DFT results

At the HSE12s level, In1 P4 Sn1 Tl1 Zn1 (No. 82) shows a volume per atom of 24.5 A^3/atom.

At the DFT-r2SCAN level, CaHgAs (calcium mercury arsenide) (No. 2) shows a volume per atom of 25.7 A^3/atom.